{"compound": "Rh7Y4As6", "space_group": "#229", "method": "DFT-r2SCAN", "C11 [GPa]": 214, "C12 [GPa]": 115, "C44 [GPa]": 76.2}
{"compound": "Mo2BC", "space_group": "Cmcm", "method": "DFT-r2SCAN", "C11 [GPa]": 557, "C12 [GPa]": 212, "C13 [GPa]": 220, "C22 [GPa]": 581, "C23 [GPa]": 204, "C33 [GPa]": 587}
{"compound": "Sn2RhHf6", "space_group": "#189", "method": "DFT-r2SCAN", "C11 [GPa]": 211, "C12 [GPa]": 92.5, "C13 [GPa]": 96.7, "C33 [GPa]": 182, "C44 [GPa]": 89.8}
{"compound": "TlBr", "space_group": "#63", "method": "r2SCAN+rVV10", "C44 [GPa]": 8.1, "C55 [GPa]": 22.1, "C66 [GPa]": 3.8}
{"compound": "Sc3O", "space_group": "#193", "method": "DFT-r2SCAN", "C11 [GPa]": 153, "C12 [GPa]": 64.9, "C13 [GPa]": 36.3, "C33 [GPa]": 200, "C44 [GPa]": 57.0}
{"compound": "Sn3GaNi4Y2", "space_group": "#115", "method": "DFT-r2SCAN", "C11 [GPa]": 167, "C12 [GPa]": 71.8, "C13 [GPa]": 99.3, "C33 [GPa]": 151, "C44 [GPa]": 0.8, "C66 [GPa]": 31.7}
{"compound": "NiV3P4O16", "space_group": "#6", "method": "r2SCAN+U", "C46 [GPa]": 0.1}
{"compound": "Au3Sr2P", "space_group": "#69", "method": "DFT-r2SCAN", "C44 [GPa]": 21.1, "C55 [GPa]": 24.1, "C66 [GPa]": 23.9}
{"compound": "C11H17NO3", "space_group": "#1", "method": "r2SCAN+rVV10", "C11 [GPa]": 21.9, "C12 [GPa]": 3.8, "C13 [GPa]": 8.5, "C22 [GPa]": 18.5, "C23 [GPa]": 7.2, "C33 [GPa]": 28.4}
{"compound": "Y4RhSe2S", "space_group": "P2/m", "method": "DFT-r2SCAN", "C11 [GPa]": 118, "C12 [GPa]": 49.0, "C13 [GPa]": 50.9, "C22 [GPa]": 133, "C23 [GPa]": 53.7, "C33 [GPa]": 119}
{"compound": "CrCuO4", "space_group": "#15", "method": "DFT-r2SCAN", "C44 [GPa]": 3.0, "C55 [GPa]": 54.4, "C66 [GPa]": 12.8, "C15 [GPa]": -4.6, "C25 [GPa]": 5.6, "C35 [GPa]": -15.9}
{"compound": "Ga3CaSr", "space_group": "#63", "method": "DFT-r2SCAN", "C44 [GPa]": 34.0, "C55 [GPa]": 31.4, "C66 [GPa]": 29.3}